First-principles data

crystal; system; method; result
gas-phase addition of NH₃ to rhodium mono(acetylacetonate) affording RhH(acac)(NH₂); acac: acetylacetonate; ωB97M-V//ωB97X-D3(BJ); "κ_Eckart (singlet path, highest TS, 100 °C) 1.6; κ_Eckart (singlet path, highest TS, 200 °C) 1.4; κ_Eckart (singlet path, highest TS, 300 °C) 1.2; κ_Eckart (singlet path, highest TS, 400 °C) 1.2"
gas-phase oxidative addition Rh(C2H4)2(acac) + H2 → RhH2(C2H4)2(acac); acac: acetylacetonate; ωB97M-V//ωB97X-D3(BJ); "Eckart tunneling correction factor for the highest transition state at 100 °C 1.4; Eckart tunneling correction factor for the highest transition state at 200 °C 1.2; Eckart tunneling correction factor for the highest transition state at 300 °C 1.2; Eckart tunneling correction factor for the highest transition state at 400 °C 1.1"
gas-phase reaction Hf(CH3O)(MeCp)2(CH3) + Si(NH2)4 → Hf(NHSi(NH2)3)(CH3O)(MeCp)2 + CH4; "second reactant: a molecular model of an amino group; surface modeled: silicon nitride"; ωB97M-V//ωB97X-D3(BJ); "Eckart tunneling correction factor for the highest transition state at 100 °C 3.8; Eckart tunneling correction factor for the highest transition state at 200 °C 2.1; Eckart tunneling correction factor for the highest transition state at 300 °C 1.7; Eckart tunneling correction factor for the highest transition state at 400 °C 1.4"
gas-phase ligand exchange TiCpCl3 + Al(CH3)3 → Ti(CH3)CpCl2 + Al(CH3)2Cl; -; ωB97M-V//ωB97X-D3(BJ); "Eckart tunneling correction factor for the highest transition state at 100 °C 0.99; Eckart tunneling correction factor for the highest transition state at 200 °C 0.99; Eckart tunneling correction factor for the highest transition state at 300 °C 0.99; Eckart tunneling correction factor for the highest transition state at 400 °C 0.99"
ligand-exchange pathway from TaI₅ + SiH₂Cl₂ to TaClI₄ + SiH₂ClI in the gas phase; -; ωB97M-V//ωB97X-D3(BJ); "Eckart tunneling correction factor for the highest transition state at 100 °C 1; Eckart tunneling correction factor for the highest transition state at 200 °C 1; Eckart tunneling correction factor for the highest transition state at 300 °C 1; Eckart tunneling correction factor for the highest transition state at 400 °C 1"
gas-phase reaction MoOF4 + HOSiH2OSiH2OH → MoO(OSiH2OSiH2OH)F3 + HF; "second reactant: a molecular model of a pair of neighbouring silanols; surface modeled: silica"; ωB97M-V//ωB97X-D3(BJ); "Eckart tunneling correction factor for the highest transition state at 100 °C 0.98; Eckart tunneling correction factor for the highest transition state at 200 °C 0.97; Eckart tunneling correction factor for the highest transition state at 300 °C 0.96; Eckart tunneling correction factor for the highest transition state at 400 °C 0.96"
gas-phase reaction HfCp2Cl2 + cyclo[NHSiH2NHSiH2] → Hf(NHSiH2NHSiH2(cyclo[CHCHCHCHCH]))CpCl2; "second reactant: a molecular model of a silazane ring of two Si; surface modeled: silicon nitride"; ωB97M-V//ωB97X-D3(BJ); "Eckart tunneling correction factor for the highest transition state at 100 °C 1; Eckart tunneling correction factor for the highest transition state at 200 °C 1; Eckart tunneling correction factor for the highest transition state at 300 °C 1; Eckart tunneling correction factor for the highest transition state at 400 °C 1"
gas-phase protolysis Ir(EtCp)(cod) + CH3OH → Ir(CH3O)(cod) + EtCpH; EtCpH: 1-ethylcyclopentadiene, cod: 1,5-cyclooctadiene; ωB97M-V//ωB97X-D3(BJ); "Eckart tunneling correction factor for the highest transition state at 100 °C 1; Eckart tunneling correction factor for the highest transition state at 200 °C 1; Eckart tunneling correction factor for the highest transition state at 300 °C 1; Eckart tunneling correction factor for the highest transition state at 400 °C 1"
the gas-phase protolysis Al(CH3)3 + N2H4 → Al(NH2NH)(CH3)2 + CH4; -; ωB97M-V//ωB97X-D3(BJ); "Eckart tunneling correction factor for the highest transition state at 100 °C 3.6; Eckart tunneling correction factor for the highest transition state at 200 °C 2.2; Eckart tunneling correction factor for the highest transition state at 300 °C 1.7; Eckart tunneling correction factor for the highest transition state at 400 °C 1.5"
gas-phase protolysis Ru(C2H5)Cp(CO)2 + HCOOH → Ru(C2H5)(HCOO)(CO)2 + CpH; -; ωB97M-V//ωB97X-D3(BJ) (ωB97X-V for some structures); "Eckart tunneling correction factor for the highest transition state at 100 °C 4; Eckart tunneling correction factor for the highest transition state at 200 °C 2.2; Eckart tunneling correction factor for the highest transition state at 300 °C 1.7; Eckart tunneling correction factor for the highest transition state at 400 °C 1.5"
gas-phase reaction Hf(CH3O)(MeCp)2(CH3) + cyclo[NHSiH2NHSiH2] → Hf(NHSiH2NHSiH2CH3)(CH3O)(MeCp)2; "second reactant: a molecular model of a silazane ring of two Si; surface modeled: silicon nitride"; ωB97M-V//ωB97X-D3(BJ); "Eckart tunneling correction factor for the highest transition state at 100 °C 1; Eckart tunneling correction factor for the highest transition state at 200 °C 1; Eckart tunneling correction factor for the highest transition state at 300 °C 1; Eckart tunneling correction factor for the highest transition state at 400 °C 1"
the gas-phase protolysis GeCl4 + CH3OH → GeCl3OCH3 + HCl; -; ωB97M-V//ωB97X-D3(BJ); "Eckart tunneling correction factor for the highest transition state at 100 °C 1.1; Eckart tunneling correction factor for the highest transition state at 200 °C 1; Eckart tunneling correction factor for the highest transition state at 300 °C 1; Eckart tunneling correction factor for the highest transition state at 400 °C 1"
abstraction reaction SiH(CH₃)₃ + O → SiH(CH₂)(CH₃)₂ + OH in the gas phase; -; ωB97M-V//ωB97X-D3(BJ); "Eckart tunneling correction factor for the highest transition state at 100 °C 4.2; Eckart tunneling correction factor for the highest transition state at 200 °C 2.5; Eckart tunneling correction factor for the highest transition state at 300 °C 1.9; Eckart tunneling correction factor for the highest transition state at 400 °C 1.6"
ligand-exchange pathway from Ta(CH₃)₃Cl₂ + Si₂H₆ to TaH(CH₃)₃Cl + SiH₃SiH₂Cl in the gas phase; -; ωB97M-V//ωB97X-D3(BJ); "Eckart tunneling correction factor for the highest transition state at 100 °C 1; Eckart tunneling correction factor for the highest transition state at 200 °C 1; Eckart tunneling correction factor for the highest transition state at 300 °C 1; Eckart tunneling correction factor for the highest transition state at 400 °C 1"
the gas-phase abstraction Rh(Me-amd)(CO)2 + H → Rh(CH3NC(CH3)NCH2)(CO)2 + H2; Me-amd: N,N'-dimethylacetamidinate; ωB97M-V//ωB97X-D3(BJ); "Eckart tunneling correction factor for the highest transition state at 100 °C 2.5; Eckart tunneling correction factor for the highest transition state at 200 °C 1.8; Eckart tunneling correction factor for the highest transition state at 300 °C 1.5; Eckart tunneling correction factor for the highest transition state at 400 °C 1.3"
gas-phase reaction Zn(CH₃)₂ + CH₃OH → Zn(CH₃O)(CH₃) + CH₄; -; ωB97M-V//ωB97X-D3(BJ); "Eckart tunneling correction factor for the highest transition state at 100 °C 4.1; Eckart tunneling correction factor for the highest transition state at 200 °C 2.3; Eckart tunneling correction factor for the highest transition state at 300 °C 1.7; Eckart tunneling correction factor for the highest transition state at 400 °C 1.5"
gas-phase ligand exchange MoCp2Cl2 + AlH3 → MoHCp2Cl + AlH2Cl; -; ωB97M-V//ωB97X-D3(BJ); "Eckart tunneling correction factor for the highest transition state at 100 °C 1.2; Eckart tunneling correction factor for the highest transition state at 200 °C 1.1; Eckart tunneling correction factor for the highest transition state at 300 °C 1.1; Eckart tunneling correction factor for the highest transition state at 400 °C 1.1"
gas-phase silylation Pt(MeCp)(CH3)3 + SiH4 → Pt(SiH3)(CH3)3 + MeCpH; MeCpH: 1-methylcyclopentadiene; ωB97M-V//ωB97X-D3(BJ); "Eckart tunneling correction factor for the highest transition state at 100 °C 2.3; Eckart tunneling correction factor for the highest transition state at 200 °C 1.7; Eckart tunneling correction factor for the highest transition state at 300 °C 1.4; Eckart tunneling correction factor for the highest transition state at 400 °C 1.3"
the gas-phase protolysis Ir(CH2CHCH2)(CO)3 + CH3OH → Ir(CH3O)(CO)3 + CH3CHCH2; -; ωB97M-V//ωB97X-D3(BJ); "Eckart tunneling correction factor for the highest transition state at 100 °C 2.8; Eckart tunneling correction factor for the highest transition state at 200 °C 1.9; Eckart tunneling correction factor for the highest transition state at 300 °C 1.5; Eckart tunneling correction factor for the highest transition state at 400 °C 1.4"
gas-phase ligand exchange Si(CH3)3(N(CH3)2) + AlH3 → SiH(CH3)3 + AlH2(N(CH3)2); -; ωB97M-V//ωB97X-D3(BJ); "Eckart tunneling correction factor for the highest transition state at 100 °C 1; Eckart tunneling correction factor for the highest transition state at 200 °C 1; Eckart tunneling correction factor for the highest transition state at 300 °C 1; Eckart tunneling correction factor for the highest transition state at 400 °C 1"
the gas-phase silylation GaF3 + SiH2Cl2 → Ga(SiHCl2)F2 + HF; -; ωB97M-V//ωB97X-D3(BJ); "Eckart tunneling correction factor for the highest transition state at 100 °C 3.2; Eckart tunneling correction factor for the highest transition state at 200 °C 2; Eckart tunneling correction factor for the highest transition state at 300 °C 1.6; Eckart tunneling correction factor for the highest transition state at 400 °C 1.4"
gas-phase reaction Al(CH3)3 + Si(OH)2(OSiH3)2 → Al(OSi(OH)(OSiH3)2)(CH3)2 + CH4; "second reactant: a molecular model of a geminal silanol; surface modeled: silica"; ωB97M-V//ωB97X-D3(BJ); "Eckart tunneling correction factor for the highest transition state at 100 °C 1; Eckart tunneling correction factor for the highest transition state at 200 °C 1; Eckart tunneling correction factor for the highest transition state at 300 °C 1; Eckart tunneling correction factor for the highest transition state at 400 °C 1"
gas-phase reaction RuO4 + Si(NH2)(OSiH3)3 → RuO3(OSi(OSiH3)3)(NH2); "second reactant: a molecular model of an amino group on oxide; surface modeled: silicon oxynitride"; ωB97M-V//ωB97X-D3(BJ) (ωB97X-V for some structures); "Eckart tunneling correction factor for the highest transition state at 100 °C 1; Eckart tunneling correction factor for the highest transition state at 200 °C 1; Eckart tunneling correction factor for the highest transition state at 300 °C 1; Eckart tunneling correction factor for the highest transition state at 400 °C 1"
the gas-phase abstraction Ir(MeCp)(cod) + H → Ir(cyclo[C(CH2)CHCHCHCH])(cod) + H2; cod: 1,5-cyclooctadiene; ωB97M-V//ωB97X-D3(BJ); "Eckart tunneling correction factor for the highest transition state at 100 °C 4.7; Eckart tunneling correction factor for the highest transition state at 200 °C 2.5; Eckart tunneling correction factor for the highest transition state at 300 °C 1.9; Eckart tunneling correction factor for the highest transition state at 400 °C 1.6"